DFT results

When Ta3HfC2As2 [P3m1] is calculated with rev-vdW-DF2 (remark: doubtful: it includes the strain energy of another functional's geometry), the heat of formation is -0.79 eV/atom. When intermetallic NbMoPd4 [Pmmm] is calculated with PET-MAD-S 1.6 (machine-learned potential), the heat of formation is -0.25 eV/atom. We ran HSE06 on Ga4InP3As2 [Imm2] and found that its heat of formation is -0.45 eV/atom. When scandium sulfide (Sc2S) [P63/mmc] is calculated with PBEsol, the heat of formation is -1.24 eV/atom. When SrAgBi [P63mc] is calculated with MACE-MPA-0 (machine-learned potential), the heat of formation is -0.62 eV/atom. We ran PBEsol on titanium copper telluride (Ti6CuTe2) [P-62m] and found that its heat of formation is -0.41 eV/atom. We ran PBEsol on Ta2VO6 [C2/m] and found that its heat of formation is -2.56 eV/atom. We ran r2SCAN on AlGa2In3N3As3 [Cm] and found that its heat of formation is -0.26 eV/atom. When magnesium aluminum gallium sulfide (Mg4AlGa3S10) [Cm] is calculated with revTPSS (remark: doubtful: it includes the strain energy of another functional's geometry), the heat of formation is -1.13 eV/atom. When yttrium indium selenide (Y5InSe4) [I4/m] is calculated with r2SCAN, the heat of formation is -1.77 eV/atom. We ran r2SCAN+rVV10+SOC on Ti3Ru [Cmcm] (remark: doubtful: it includes the strain energy of another functional's geometry) and found that its heat of formation is -0.39 eV/atom. When ZnB2C8N8 [P-3m1] is calculated with LDA (remark: doubtful: it includes the strain energy of another functional's geometry), the heat of formation is 0.27 eV/atom.